DFT results

Crystal  Symmetry  System  Functional  Remark  Spin polarisation in the vicinity of the Fermi level [%]
Ge2MnZr(100) surface  P4/nmm, No. 129  11.2 Å film  HISS  doubtful  -13.98